| Formula | Space group | Theory | Calculated smallest direct gap [eV] |
|---|---|---|---|
| SnHfSSe3 | Pm | HSE06 | 1.343 |